Calculated properties

[optB88-vdW] lanthanum monoselenide (LaSe), slab model of the (110) surface, thickness of about 8 Å, with substitution of the outermost La by Y: work function = 3.29 eV
[PBE] RuCoSi₂ (P4/mmm, No. 123), (110)-oriented surface, slab thickness = 8.2 Å: work function = 4.70 eV
[r²SCAN] rhodium triantimonide (RhSb₃) (Im3̄, No. 204), (110)-oriented surface, slab thickness = 3.3 Å: work function = 4.62 eV
[PBE] monoclinic silver(I) telluride, (001)-oriented surface, slab thickness = 15.5 Å: work function = 4.24 eV
[LDA] FeB-type titanium monosilicide (Pnma, No. 62), (100)-oriented surface, slab thickness = 16.3 Å: work function = 3.15 eV
[LDA] TaNbAsP (Imm2, No. 44), (100)-oriented surface, slab thickness = 8.3 Å: work function = 4.88 eV
[vdW-DF-cx] LiLaSb2 (P4/nmm), (100) surface, 4.3 Å film: work function = 3.69 eV
[vdW-DF2] LaIrSi₃ (I4mm, No. 107), (100)-oriented surface, slab thickness = 6.4 Å: work function = 3.90 eV
[optB88-vdW] FePTe₃ (C2/m, No. 12), isolated sheet, 1-layer slab (remark: doubtful): work function = 4.74 eV
[AM05] tetragonal tungsten disilicide (I4/mmm, No. 139), (001)-oriented surface, slab thickness = 3.9 Å: work function = 4.44 eV [observed: WSi2 (I4/mmm): work function 4.62 eV]
[PBEsol] germanium(IV) sulfide (GeS₂), In_Ge in a sheet, with 25% indium: work function = 5.98 eV
[PBE] iron diantimonide (FeSb₂), slab model of the (010) surface, thickness of about 13 Å, with substitution of the outermost Sb by Sn: work function = 4.03 eV